## BaTi₂As₂O (P4/mmm, no. 123), face: (0 0 1), rich: Ba
DFT (r2SCAN) results
minimum surface energy over (001) terminations at the highest allowed barium chemical potential: 0.55 J m-2